1. Cd2Ge2AsP3 (C2): DFT-r2SCAN electronic permittivity by r2SCAN 11.42